First-principles data

diamond cubic Si (Fd-3m), C on Si's site next to interstitial H, charge 0, spin 1/2, about C3v symmetry, nucleus: Si with 4 Si at 2.34 to 2.36 Å, 3.55 Å from the atom with the most spin, mean of 3 alike
functional: DFT-HSE06
remark: the isotropic part lacks core polarization
isotropic ²⁹Si hyperfine coupling a: -35.2 MHz
axial ²⁹Si hyperfine coupling b (A∥ = a + 2b): -3.01 MHz